DFT results

At the PBEsol level, La2Zn3Ge (Pmm2, orthorhombic) (remark: without LO-TO splitting) shows a highest zone-center phonon frequency of 209 cm⁻¹.
At the HSE06+D3 level, Al2S2ClBr (Cm, monoclinic) (+1.2% (010) biaxial strain) (remark: without LO-TO splitting) shows a highest zone-center phonon frequency of 574 cm⁻¹.
At the PBEsol level, ordered Mg0.5Cd0.5Te (P-4m2, tetragonal) (under 0.5 GPa) (remark: without LO-TO splitting) shows a highest zone-center phonon frequency of 260 cm⁻¹.
At the PET-OMat-S (machine-learned potential) level, BaMgCu2P2 (P-3m1, trigonal) (remark: without LO-TO splitting) shows a highest zone-center phonon frequency of 257 cm⁻¹.